Calculated properties

compound, symmetry, system, method, remark, result
NbRuIrCu, "Pmmm, #47", -, PBEsol, -, volume per atom 14 A^3/atom
NbRhAg2, "P4/mmm, #123", -, r2SCAN, doubtful: it includes the strain energy of another functional's geometry, E_f 0.2 eV/atom
Ta2Nb2AsP3, "Pmm2, #25", -, PBEsol, -, bulk modulus 204 GPa
MgTiGa2, "P4/mmm, #123", -, PBEsol+DMFT, -, largest long-lived d-shell local moment in the paramagnetic state 0.241 μB; maximum equal-time d-shell moment 1.692 μB; mass enhancement m*/m 1.276
Ba3Cu2AgO6, C2/m, -, r2SCAN+rVV10, -, volume per atom 15 A^3/atom
molybdenum diboride, "P63/mmc, #194", on the lattice of CrB2, r2SCAN, -, wavenumber of the lowest-lying optical phonon at the Brillouin zone centre (negative if imaginary) 138.3 cm⁻¹
PbGaAlTe4, "P4/nbm, #125", -, revTPSS, doubtful: it includes the strain energy of another functional's geometry, E_f -0.4 eV/atom
InScO3, "R3c, #161", -, PBEsol, -, calculated minimum direct band gap 2.817 eV
InGaS2Se, "Cmc21, #36", -0.75% uniaxial strain along [010], LDA, -, wavenumber of the lowest-lying optical phonon at the Brillouin zone centre (negative if imaginary) 38.04 cm⁻¹
HfPbO4, "Pmmm, #47", -, PET-OMat-S (machine-learned potential), -, volume per atom 14 A^3/atom
CaLa2SbN, "P4/mmm, #123", -, r2SCAN, -, lattice parameter a 5.065 Å; c-axis length 4.914 Å; mass density 5.975 g cm⁻³; mean distance to the closest neighbouring atom 2.701 Å
MgIn2SnN4, "I-42m, #121", -, PET-OMat-S (machine-learned potential), -, bulk modulus 118 GPa
CoPtF6, R-3, +1.6% biaxial strain in the (10-10) plane, r2SCAN, -, magnetic moment 0.4 μ_B/atom
Rb4HgP2, R-3m, -, PET-OMAD-S (machine-learned potential), without LO-TO splitting, top zone-centre optical mode 326 cm⁻¹
FeTaO4, I-4m2, "-3.6% biaxial strain in the (001) plane, other dimensions held", HSE06, -, mean distance to the closest neighbouring atom 1.913 Å; minimum first-shell distance around Ta 1.902 Å; longest center-to-vertex distance in the Ta coordination polyhedron 1.987 Å
Y5SbBi4, "Immm, #71", -, HSE06, -, DOS within ~0.2 eV of EF 0.097 states/eV per atom
Ga4Al4P3As5, "Cm, #8", -, PBEsol, -, wavenumber of the lowest-lying optical phonon at the Brillouin zone centre (negative if imaginary) 58.83 cm⁻¹
NiAgCu3, "R3m, #160", -, EAM (force field), -, volume per atom 13 A^3/atom
BePbN2, "I-42d, #122", -, r2SCAN, -, reciprocal of the direction-averaged inverse hole effective mass 0.220 m₀
ordered Mg0.75Zn0.25O, "Imm2, #44", at 4 GPa, HSE06+BSE, -, n_BSE(589 nm) 1.821
NiSi2, Fm-3m, -, PBEsol+DMFT, -, largest long-lived d-shell local moment in the paramagnetic state 0.023 μB; maximum equal-time d-shell moment 0.972 μB; mass enhancement m*/m 1.061
CsLiHgTe2, "I-4m2, #119", -, DD-r2SCANH, -, calculated minimum direct band gap 1.707 eV
LiZnGe, "F-43m, #216", -, AM05, -, E_f 0.1 eV/atom
RaAuTeF, "P4/nmm, #129", -, PET-MAD-S 1.6 (machine-learned potential), doubtful: it relaxed to a cell whose proportions differ from the given one's by over 8%, volume per atom 26 A^3/atom
Y2Pd2Ge, "Immm, #71", -, HSE06, -, calculated E_gap 0.0 eV
ZrTi3Si4, Cm, -, r2SCAN, -, wavenumber of the lowest-lying optical phonon at the Brillouin zone centre (negative if imaginary) 162.6 cm⁻¹
Ga2AsBi, "R3m, #160", -, r2SCAN, "doubtful; metallic, and in good metals electrons carry most of the heat; the lattice part leaves out scattering by electrons, so may be too high", lattice thermal conductivity (κxx + κyy + κzz)/3 at 300 K 11.55 W/m·K; c-axis component of the lattice thermal conductivity tensor at 300 K 9.149 W/m·K; average κL at 300 K (isotopically pure) 11.64 W/m·K
K4Li4TeSe3, Pm, -, optPBE-vdW, -, "reciprocal of the direction-averaged inverse hole effective mass 0.738 m₀; E_mix (ref. KLiTe and KLiSe, both Pnma) 8.847 meV atom⁻¹"
Cd3S2Te, I-4m2, -, BEEF-vdW, -, calculated E_gap 0.5 eV
Mn3BiI3, "Pm, #6", -, HSE12s, not the ground state; doubtful: it relaxed to a cell whose proportions differ from the given one's by over 8%, calculated E_gap 0.7 eV
RbNa2CuS2, "I4/mmm, #139", -, PBEsol+D3(BJ), -, effective mass of electrons 0.37 m₀
Zr2TiS3H3Br3, "Cm, #8", -, rVV10, -, wavenumber of the lowest-lying optical phonon at the Brillouin zone centre (negative if imaginary) 119.5 cm⁻¹